Task: estimate the PBEsol result for ordered Cd<sub>0.8</sub>Zn<sub>0.2</sub>Te (R3m).
Answer: cell length a 4.527 Å, cell parameter along the c axis 55.67 Å, crystallographic density D<sub>x</sub> 5.813 g/cm^3 and mean NN distance 2.755 Å

Task: estimate the PBEsol result for C7 Ta5 Zr2 (C2/m) (+0.8% uniaxial deformation along [001]).
Answer: cell length a 10.53 Å, b lattice parameter 3.177 Å, cell parameter along the c axis 9.613 Å, crystallographic density D<sub>x</sub> 12.16 g/cm^3, mean NN distance 2.227 Å and d<sub>min</sub>(Zr–first shell) 2.279 Å